Within DFT-LDA, Mg-doped polar orthorhombic (Pca2_1) HfO2 with Mg on 3.12% of cation sites, compensating vacancies on 1.56% and uncompensated vacancies on 1.56% of the O sites (zero external stress, one special quasi-random Hf31MgO62 cell, domain-wall-free switching with interchange of the spacer and polar layers) (remark: the same calculation in r2SCAN+rVV10 missed its lab check; real films switch at far lower fields) is found to have an intrinsic switching field from the maximum slope of the energy path, forward of 16.3 MV/cm and a theoretical intrinsic coercivity from the steepest slope of the polarization-reversal path, backward of 10.8 MV/cm.
Within DFT (PBEsol), polar orthorhombic (Pca21) ZrO2 with Sc on 6.25% of the cation sites, compensating vacancies on 1.56% of the O sites and uncompensated vacancies on 3.12% of the O sites (stress-free, one quasi-random Zr30Sc2O61 cell, uniform polarization reversal with oxygen crossing the cation planes, through Pbcm) (remark: the same calculation in r2SCAN+rVV10 missed its lab check; real films switch at far lower fields) is found to have an intrinsic switching field from the maximum slope of the energy path, forward of 13.6 MV/cm and a theoretical intrinsic coercivity from the steepest slope of the polarization-reversal path, backward of 13.2 MV/cm.
Pca2₁ ZrO2 with Sr on 3.12% and Ta on 6.25% of the cation sites (cell relaxed to zero stress, single Zr29Ta2SrO64 SQS, all units switched together through Pbcm, oxygen penetrating the cation planes) was studied in DFT (PBEsol) (remark: the same calculation in r2SCAN+rVV10 missed its lab check; real films switch at far lower fields), where its intrinsic switching field from the maximum slope of the energy path, forward equals 15.2 MV/cm and its theoretical intrinsic coercivity from the steepest slope of the polarization-reversal path, backward equals 15.6 MV/cm.
Within r2SCAN meta-GGA, polar o-Hf0.25Zr0.75O2 with 6.25% of the cations replaced by Si (zero pressure, single Zr23Hf7Si2O64 SQS realization, uniform (no nucleation or domain walls) switching through the tetragonal phase) (remark: the same calculation in r2SCAN+rVV10 missed its lab check; a more distorted form of the stress-free polar phase is lower; real films switch at far lower fields) is found to have an intrinsic switching field from the maximum slope of the energy path, forward of 10.7 MV/cm and a theoretical intrinsic coercivity from the steepest slope of the polarization-reversal path, backward of 9.3 MV/cm.
Within r2SCAN meta-GGA, polar orthorhombic (Pca21) HfO2 with Gd on 6.25% of the cation sites and compensating vacancies on 1.56% of the O sites ((111) film at -1% biaxial strain, one quasi-random Hf30Gd2O63 cell, uniform polarization reversal with oxygen crossing the cation planes, through Pbcm) (remark: the same calculation in r2SCAN+rVV10 missed its lab check; real films switch at far lower fields) is found to have an intrinsic switching field from the maximum slope of the energy path, forward of 18.5 MV/cm and a theoretical intrinsic coercivity from the steepest slope of the polarization-reversal path, backward of 18.4 MV/cm.
polar orthorhombic (Pca21) ZrO2 with Ga on 6.25% of the cation sites and compensating vacancies on 1.56% of the O sites ((111) film at +2% biaxial strain, one quasi-random Zr30Ga2O63 cell, uniform polarization reversal with oxygen crossing the cation planes, through Pbcm) was studied in DFT (PBEsol) (remark: the same calculation in r2SCAN+rVV10 missed its lab check; real films switch at far lower fields), where its intrinsic switching field from the maximum slope of the energy path, forward equals 14.0 MV/cm and its theoretical intrinsic coercivity from the steepest slope of the polarization-reversal path, backward equals 14.9 MV/cm.
wz-AlN:Be,Zr with 4.17% Be and 4.17% Zr as percentages of all cation sites (unstressed, one Al44Be2Zr2N48 SQS, uniform polarity inversion across the flat-layer hexagonal state) was studied in DFT (PBEsol) (remark: the same calculation in r2SCAN+rVV10 missed its lab check; real films switch at far lower fields), where its intrinsic switching field from the maximum slope of the energy path, forward equals 23.2 MV/cm and its theoretical intrinsic coercivity from the steepest slope of the polarization-reversal path, backward equals 23.4 MV/cm.
polar orthorhombic (Pca21) Hf0.5Zr0.5O2 with Ga on 12.5% of the cation sites and compensating vacancies on 3.12% of the O sites ((001) film at +2% biaxial strain, one quasi-random Hf14Zr14Ga4O62 cell, uniform polarization reversal with oxygen crossing the cation planes, through Pbcm) was studied in r2SCAN+rVV10 (remark: this method missed its lab check; the polar phase is strongly distorted; includes an atom's hop to another site; real films switch at far lower fields), where its intrinsic switching field from the maximum slope of the energy path, forward equals 21.4 MV/cm and its theoretical intrinsic coercivity from the steepest slope of the polarization-reversal path, backward equals 16.5 MV/cm.
wurtzite AlN with Zn on 8.33% of the cation sites and Zr on 8.33% of the cation sites ((0001) film at +1% biaxial strain, one quasi-random Al40Zn4Zr4N48 cell, uniform polarization reversal through the layered hexagonal structure) was studied in DFT-LDA (remark: the same calculation in r2SCAN+rVV10 missed its lab check; real films switch at far lower fields), where its intrinsic switching field from the maximum slope of the energy path, forward equals 24.6 MV/cm and its theoretical intrinsic coercivity from the steepest slope of the polarization-reversal path, backward equals 24.9 MV/cm.
Within DFT-LDA, polar orthorhombic (Pca21) ZrO2 with N on 1.56% of the anion sites and H on 1.56% of the anion sites (stress-free, Zr32O62NH cell, uniform polarization reversal through the tetragonal structure) (remark: the same calculation in r2SCAN+rVV10 missed its lab check; real films switch at far lower fields) is found to have an intrinsic switching field from the maximum slope of the energy path, forward of 10.3 MV/cm and a theoretical intrinsic coercivity from the steepest slope of the polarization-reversal path, backward of 9.7 MV/cm.
wz-AlN:In,La with 4.17% In and 4.17% La as percentages of all cation sites (unstressed, one Al44In2La2N48 SQS, uniform polarity inversion across the flat-layer hexagonal state) was studied in DFT-LDA (remark: the same calculation in r2SCAN+rVV10 missed its lab check; real films switch at far lower fields), where its intrinsic switching field from the maximum slope of the energy path, forward equals 29.8 MV/cm and its theoretical intrinsic coercivity from the steepest slope of the polarization-reversal path, backward equals 29.4 MV/cm.
Pca2₁ HfO2 with Sr on 3.12% and Nb on 6.25% of the cation sites (zero pressure, single Hf29Nb2SrO64 SQS realization, uniform (no nucleation or domain walls) switching through the tetragonal phase) was studied in DFT-LDA (remark: the same calculation in r2SCAN+rVV10 missed its lab check; real films switch at far lower fields), where its intrinsic switching field from the maximum slope of the energy path, forward equals 15.7 MV/cm and its theoretical intrinsic coercivity from the steepest slope of the polarization-reversal path, backward equals 15.5 MV/cm.
Within DFT (PBEsol), cation–anion codoped Pca2₁ HfO2 (Al on 6.25% of cation sites, H on 3.12% of anion sites) (zero pressure, single Hf30Al2O62H2 SQS realization, uniform (no nucleation or domain walls) switching through the tetragonal phase) (remark: the same calculation in r2SCAN+rVV10 missed its lab check; the tetragonal structure is distorted; real films switch at far lower fields) is found to have an intrinsic switching field from the maximum slope of the energy path, forward of 16.3 MV/cm and a theoretical intrinsic coercivity from the steepest slope of the polarization-reversal path, backward of 11.5 MV/cm.
w-GaN:Gd with Gd at 33.3% of cation sites ((0001) thin film, in-plane biaxial strain 0%, one Ga32Gd16N48 quasirandom supercell, homogeneous ferroelectric switching along the path through the planar h-BN-like configuration) was studied in r2SCAN+rVV10 (remark: this method missed its lab check; real films switch at far lower fields), where its intrinsic switching field from the maximum slope of the energy path, forward equals 30.4 MV/cm and its theoretical intrinsic coercivity from the steepest slope of the polarization-reversal path, backward equals 30.8 MV/cm.
Within DFT (PBEsol), polar o-HfO2 with 6.25% of the cations replaced by Ti ((001)-oriented film at +1% epitaxial strain, biaxial, one Hf30Ti2O64 special quasirandom structure, uniform switching through the Pbcm phase, oxygen ions passing through the cation planes) (remark: the same calculation in r2SCAN+rVV10 missed its lab check; real films switch at far lower fields) is found to have an intrinsic switching field from the maximum slope of the energy path, forward of 16.9 MV/cm and a theoretical intrinsic coercivity from the steepest slope of the polarization-reversal path, backward of 16.9 MV/cm.
polar orthorhombic (Pca21) ZrO2 with Be on 3.12% of the cation sites and compensating vacancies on 1.56% of the O sites ((001) film at -2% biaxial strain, one quasi-random Zr31BeO63 cell, uniform polarization reversal with the polar and spacer layers swapping roles) was studied in DFT (PBEsol) (remark: the same calculation in r2SCAN+rVV10 missed its lab check; real films switch at far lower fields), where its intrinsic switching field from the maximum slope of the energy path, forward equals 6.7 MV/cm and its theoretical intrinsic coercivity from the steepest slope of the polarization-reversal path, backward equals 8.2 MV/cm.
Within DFT (PBEsol), polar orthorhombic (Pca21) Hf0.5Zr0.5O2 with N on 1.56% of the anion sites and F on 1.56% of the anion sites (stress-free, one quasi-random Hf16Zr16O62NF cell, uniform polarization reversal with oxygen crossing the cation planes, through Pbcm) (remark: the same calculation in r2SCAN+rVV10 missed its lab check; real films switch at far lower fields) is found to have an intrinsic switching field from the maximum slope of the energy path, forward of 17.3 MV/cm and a theoretical intrinsic coercivity from the steepest slope of the polarization-reversal path, backward of 17.4 MV/cm.
Sr-doped polar orthorhombic (Pca2_1) Hf0.5Zr0.5O2 with Sr on 3.12% of cation sites, compensating vacancies on 1.56% and uncompensated vacancies on 1.56% of the O sites (zero pressure, single Zr16Hf15SrO62 SQS realization, uniform (no nucleation or domain walls) switching through the tetragonal phase) was studied in r2SCAN+rVV10 (remark: this method missed its lab check; real films switch at far lower fields), where its intrinsic switching field from the maximum slope of the energy path, forward equals 10.0 MV/cm and its theoretical intrinsic coercivity from the steepest slope of the polarization-reversal path, backward equals 7.7 MV/cm.
polar orthorhombic (Pca21) Hf0.5Zr0.5O2 with Zn on 3.12% of the cation sites and compensating vacancies on 1.56% of the O sites ((001) film at -2% biaxial strain, one quasi-random Zr16Hf15ZnO63 cell, uniform polarization reversal with oxygen crossing the cation planes, through Pbcm) was studied in r2SCAN meta-GGA (remark: the same calculation in r2SCAN+rVV10 missed its lab check; real films switch at far lower fields), where its intrinsic switching field from the maximum slope of the energy path, forward equals 17.7 MV/cm and its theoretical intrinsic coercivity from the steepest slope of the polarization-reversal path, backward equals 18.2 MV/cm.
polar orthorhombic (Pca21) Hf0.5Zr0.5O2 with Pr on 6.25% of the cation sites and compensating vacancies on 1.56% of the O sites (stress-free, one quasi-random Hf15Zr15Pr2O63 cell, uniform polarization reversal through the tetragonal structure) was studied in DFT-LDA (remark: the same calculation in r2SCAN+rVV10 missed its lab check; the tetragonal structure is distorted; real films switch at far lower fields), where its intrinsic switching field from the maximum slope of the energy path, forward equals 15.0 MV/cm and its theoretical intrinsic coercivity from the steepest slope of the polarization-reversal path, backward equals 10.7 MV/cm.